Simulation summary

crystal & case & theory & remark & C 1s binding energy (referenced to the vacuum level of the adsorbate-free surface, calibrated to one measured line) [eV] \\
\hline
pristine monoclinic HfO2(-111) & C atom (bonded to O and Co, and to O of the surface) of intact adsorbed CoCp(CO)2, 0.76 nm⁻² coverage & HSE06 ΔSCF on r2SCAN+rVV10 geometries & its lab check passed, but had no case like this; less sure, as electrons probably drifted into a level that the hole pulls down & 292.42 \\
α-cristobalite SiO2(101) with 4.9 Q³ silanols/nm² & C atom (in a molecule with no bond to the surface; bonded to O and Co; one of 6 alike) of intact adsorbed dicobalt hexacarbonyl tert-butylacetylene, 0.61 nm⁻² coverage & PBEsol ΔSCF on r2SCAN+rVV10 geometries & its lab check passed, but had no case like this; less sure, as electrons probably drifted into a level that the hole pulls down & 292.84 \\
hydroxylated α-Al2O3(0001), with 15.3 bridging OH per nm² & C atom (in CH2Al; bonded to 2 H and Al) of the adsorbed product of the step O-AlMe2* → O-Al(CH2)* + CH4 (earlier: AlMe3 monomer binds at O-H and loses Me as CH4), coverage 0.73 per nm² & PBEsol ΔSCF on r2SCAN+rVV10 geometries & its lab check passed, but had no case like this; the product may have lower forms & 284.91 \\